First-principles data

## Ba₈PdZn₂ in C2/m
r2SCAN+rVV10 results
plasma frequency: 1.31 eV
rms Fermi velocity: 2.17 ×10⁵ m/s
resistivity times mean free path: 68.8 ×10⁻¹⁶ Ω m²
lowest plasma frequency: 1.19 eV
highest plasma frequency: 1.45 eV
resistivity times mean free path along best axis: 56.8 ×10⁻¹⁶ Ω m²

## CaLa₂Cu₂ in P4/mbm
r2SCAN results
plasma frequency: 2.94 eV
rms Fermi velocity: 3.02 ×10⁵ m/s
resistivity times mean free path: 18.5 ×10⁻¹⁶ Ω m²
lowest plasma frequency: 2.82 eV
highest plasma frequency: 3.16 eV
resistivity times mean free path along best axis: 15.5 ×10⁻¹⁶ Ω m²

## Sc₂Cu₂Zn₁₅ in R3̄m
r2SCAN results
plasma frequency: 4.09 eV
rms Fermi velocity: 5.05 ×10⁵ m/s
resistivity times mean free path: 16.0 ×10⁻¹⁶ Ω m²
lowest plasma frequency: 3.83 eV
highest plasma frequency: 4.55 eV
resistivity times mean free path along best axis: 12.9 ×10⁻¹⁶ Ω m²

## Mo₂Ni₆Cu in P4₂/mnm
r2SCAN results
plasma frequency: 2.02 eV
rms Fermi velocity: 1.86 ×10⁵ m/s
resistivity times mean free path: 25.2 ×10⁻¹⁶ Ω m²
lowest plasma frequency: 1.80 eV
highest plasma frequency: 2.39 eV
resistivity times mean free path along best axis: 17.4 ×10⁻¹⁶ Ω m²

## Ni₂VGa in I4/mmm
r2SCAN results
plasma frequency: 3.05 eV
rms Fermi velocity: 2.85 ×10⁵ m/s
resistivity times mean free path: 15.6 ×10⁻¹⁶ Ω m²
lowest plasma frequency: 2.42 eV
highest plasma frequency: 3.31 eV
resistivity times mean free path along best axis: 13.6 ×10⁻¹⁶ Ω m²

## Y₃Mg₃AgGa₂ in P6̄2m
r2SCAN results
plasma frequency: 3.13 eV
rms Fermi velocity: 4.58 ×10⁵ m/s
resistivity times mean free path: 25.3 ×10⁻¹⁶ Ω m²
lowest plasma frequency: 1.93 eV
highest plasma frequency: 4.69 eV
resistivity times mean free path along best axis: 11.1 ×10⁻¹⁶ Ω m²

## HfRhAl₂ in Cmcm
r2SCAN results
plasma frequency: 4.07 eV
rms Fermi velocity: 4.78 ×10⁵ m/s
resistivity times mean free path: 16.0 ×10⁻¹⁶ Ω m²
lowest plasma frequency: 2.97 eV
highest plasma frequency: 5.04 eV
resistivity times mean free path along best axis: 11.0 ×10⁻¹⁶ Ω m²

## CaLaN₄ in C2
r2SCAN results
plasma frequency: 4.86 eV
rms Fermi velocity: 5.20 ×10⁵ m/s
resistivity times mean free path: 11.4 ×10⁻¹⁶ Ω m²
lowest plasma frequency: 2.94 eV
highest plasma frequency: 5.59 eV
resistivity times mean free path along best axis: 8.63 ×10⁻¹⁶ Ω m²

## LaNiCuAs₂ in I4̄m2
r2SCAN results
plasma frequency: 3.97 eV
rms Fermi velocity: 4.60 ×10⁵ m/s
resistivity times mean free path: 15.1 ×10⁻¹⁶ Ω m²
lowest plasma frequency: 3.78 eV
highest plasma frequency: 4.07 eV
resistivity times mean free path along best axis: 14.6 ×10⁻¹⁶ Ω m²

## Zr₂RhIr in Cmcm
r2SCAN results
plasma frequency: 4.05 eV
rms Fermi velocity: 5.50 ×10⁵ m/s
resistivity times mean free path: 17.3 ×10⁻¹⁶ Ω m²
lowest plasma frequency: 2.43 eV
highest plasma frequency: 5.36 eV
resistivity times mean free path along best axis: 10.1 ×10⁻¹⁶ Ω m²

## La₃Al₄Si₂ in C2/m
r2SCAN results
plasma frequency: 3.17 eV
rms Fermi velocity: 5.32 ×10⁵ m/s
resistivity times mean free path: 27.0 ×10⁻¹⁶ Ω m²
lowest plasma frequency: 2.51 eV
highest plasma frequency: 3.47 eV
resistivity times mean free path along best axis: 22.8 ×10⁻¹⁶ Ω m²

## Mo₂MnSnN in P4/mmm
r2SCAN results
plasma frequency: 4.28 eV
rms Fermi velocity: 4.39 ×10⁵ m/s
resistivity times mean free path: 12.6 ×10⁻¹⁶ Ω m²
lowest plasma frequency: 4.23 eV
highest plasma frequency: 4.38 eV
resistivity times mean free path along best axis: 12.1 ×10⁻¹⁶ Ω m²

## Fe₃Co₅ in Im3̄m
r2SCAN results
plasma frequency: 7.54 eV
rms Fermi velocity: 6.58 ×10⁵ m/s
resistivity times mean free path: 7.09 ×10⁻¹⁶ Ω m²
spin polarisation of current: 61 %

## Ti2CTe2 in P-3m1
r2SCAN+rVV10 results
plasma frequency: 3.84 eV
rms Fermi velocity: 3.55 ×10⁵ m/s
resistivity times mean free path: 12.7 ×10⁻¹⁶ Ω m²
lowest plasma frequency: 1.66 eV
highest plasma frequency: 4.56 eV
resistivity times mean free path along best axis: 9.35 ×10⁻¹⁶ Ω m²

## TiTeSe in P2₁/m
r2SCAN+rVV10 results
plasma frequency: 1.81 eV
rms Fermi velocity: 3.46 ×10⁵ m/s
resistivity times mean free path: 57.3 ×10⁻¹⁶ Ω m²
lowest plasma frequency: 0.79 eV
highest plasma frequency: 2.20 eV
resistivity times mean free path along best axis: 41.2 ×10⁻¹⁶ Ω m²

## Ti5Fe4Co in P4/mmm
r2SCAN results
plasma frequency: 3.59 eV
rms Fermi velocity: 3.90 ×10⁵ m/s
resistivity times mean free path: 16.3 ×10⁻¹⁶ Ω m²
lowest plasma frequency: 3.59 eV
highest plasma frequency: 3.60 eV
resistivity times mean free path along best axis: 16.2 ×10⁻¹⁶ Ω m²

## V₄Mo₃Pt in P4/mmm
r2SCAN results
plasma frequency: 3.49 eV
rms Fermi velocity: 3.18 ×10⁵ m/s
resistivity times mean free path: 14.0 ×10⁻¹⁶ Ω m²
lowest plasma frequency: 3.41 eV
highest plasma frequency: 3.65 eV
resistivity times mean free path along best axis: 12.1 ×10⁻¹⁶ Ω m²

## Y₂PdSi₃ in Imm2
r2SCAN results
plasma frequency: 3.78 eV
rms Fermi velocity: 4.82 ×10⁵ m/s
resistivity times mean free path: 18.1 ×10⁻¹⁶ Ω m²
lowest plasma frequency: 3.47 eV
highest plasma frequency: 4.13 eV
resistivity times mean free path along best axis: 14.7 ×10⁻¹⁶ Ω m²

## CuZrTe₂ in P2₁/m
r2SCAN+rVV10 results
plasma frequency: 2.15 eV
rms Fermi velocity: 3.58 ×10⁵ m/s
resistivity times mean free path: 40.4 ×10⁻¹⁶ Ω m²
lowest plasma frequency: 1.39 eV
highest plasma frequency: 3.05 eV
resistivity times mean free path along best axis: 21.3 ×10⁻¹⁶ Ω m²

## NbMnGe in Pnma
r2SCAN results
plasma frequency: 2.59 eV
rms Fermi velocity: 2.77 ×10⁵ m/s
resistivity times mean free path: 21.9 ×10⁻¹⁶ Ω m²
lowest plasma frequency: 2.38 eV
highest plasma frequency: 2.76 eV
resistivity times mean free path along best axis: 19.8 ×10⁻¹⁶ Ω m²

## ScAl in Pbam
r2SCAN results
plasma frequency: 3.20 eV
rms Fermi velocity: 3.76 ×10⁵ m/s
resistivity times mean free path: 19.6 ×10⁻¹⁶ Ω m²
lowest plasma frequency: 2.89 eV
highest plasma frequency: 3.43 eV
resistivity times mean free path along best axis: 16.4 ×10⁻¹⁶ Ω m²

## Hf₃ZrNi₂ in Fmm2
r2SCAN results
plasma frequency: 2.25 eV
rms Fermi velocity: 2.22 ×10⁵ m/s
resistivity times mean free path: 23.6 ×10⁻¹⁶ Ω m²
lowest plasma frequency: 2.16 eV
highest plasma frequency: 2.33 eV
resistivity times mean free path along best axis: 22.5 ×10⁻¹⁶ Ω m²

## NiIn₂ in Fm3̄m
r2SCAN results
plasma frequency: 7.74 eV
rms Fermi velocity: 10.2 ×10⁵ m/s
resistivity times mean free path: 8.43 ×10⁻¹⁶ Ω m²

## BaNi₂Ga₉ in P6/mmm
r2SCAN results
plasma frequency: 4.06 eV
rms Fermi velocity: 5.64 ×10⁵ m/s
resistivity times mean free path: 18.5 ×10⁻¹⁶ Ω m²
lowest plasma frequency: 3.90 eV
highest plasma frequency: 4.36 eV
resistivity times mean free path along best axis: 15.9 ×10⁻¹⁶ Ω m²

## Ba₈PdIn₂ in C2/m
r2SCAN results
plasma frequency: 0.49 eV
rms Fermi velocity: 1.20 ×10⁵ m/s
resistivity times mean free path: 274 ×10⁻¹⁶ Ω m²
lowest plasma frequency: 0.38 eV
highest plasma frequency: 0.53 eV
resistivity times mean free path along best axis: 226 ×10⁻¹⁶ Ω m²

## CoNi₅Pt₂ in I4/mmm
r2SCAN results
plasma frequency: 6.23 eV
rms Fermi velocity: 4.08 ×10⁵ m/s
resistivity times mean free path: 6.79 ×10⁻¹⁶ Ω m²
lowest plasma frequency: 5.67 eV
highest plasma frequency: 6.49 eV
resistivity times mean free path along best axis: 6.26 ×10⁻¹⁶ Ω m²

## La2Rh3PtSn4 in P-4m2
r2SCAN results
plasma frequency: 3.99 eV
rms Fermi velocity: 4.43 ×10⁵ m/s
resistivity times mean free path: 14.2 ×10⁻¹⁶ Ω m²
lowest plasma frequency: 2.56 eV
highest plasma frequency: 4.54 eV
resistivity times mean free path along best axis: 10.9 ×10⁻¹⁶ Ω m²

## Mg₂AgIn₃ in Pmm2
r2SCAN results
plasma frequency: 7.85 eV
rms Fermi velocity: 12.0 ×10⁵ m/s
resistivity times mean free path: 10.1 ×10⁻¹⁶ Ω m²
lowest plasma frequency: 7.08 eV
highest plasma frequency: 8.69 eV
resistivity times mean free path along best axis: 8.50 ×10⁻¹⁶ Ω m²

## La₂Ni₂Ga in Cmmm
r2SCAN results
plasma frequency: 3.94 eV
rms Fermi velocity: 4.60 ×10⁵ m/s
resistivity times mean free path: 15.3 ×10⁻¹⁶ Ω m²
lowest plasma frequency: 2.73 eV
highest plasma frequency: 4.68 eV
resistivity times mean free path along best axis: 11.2 ×10⁻¹⁶ Ω m²

## Pd₆BeSb₂ in P6̄2m
r2SCAN results
plasma frequency: 4.18 eV
rms Fermi velocity: 6.48 ×10⁵ m/s
resistivity times mean free path: 19.0 ×10⁻¹⁶ Ω m²
lowest plasma frequency: 4.14 eV
highest plasma frequency: 4.25 eV
resistivity times mean free path along best axis: 17.7 ×10⁻¹⁶ Ω m²

## Mg6Ga5Sn in Immm
r2SCAN results
plasma frequency: 9.01 eV
rms Fermi velocity: 13.4 ×10⁵ m/s
resistivity times mean free path: 8.46 ×10⁻¹⁶ Ω m²
lowest plasma frequency: 8.17 eV
highest plasma frequency: 9.45 eV
resistivity times mean free path along best axis: 7.83 ×10⁻¹⁶ Ω m²

## BaCu₂BSe₄ in I4̄2m
r2SCAN results
plasma frequency: 2.13 eV
rms Fermi velocity: 2.35 ×10⁵ m/s
resistivity times mean free path: 28.2 ×10⁻¹⁶ Ω m²
lowest plasma frequency: 2.03 eV
highest plasma frequency: 2.18 eV
resistivity times mean free path along best axis: 27.1 ×10⁻¹⁶ Ω m²